First-principles data

We ran RPBE+U on Gd2LuScO6 (space group P21/c) (remark: doubtful: it includes the strain energy of another functional's geometry) and found that its alloy formation enthalpy from the Pnma parent compounds GdScO3 and GdLuO3 is 4.202 meV per atom.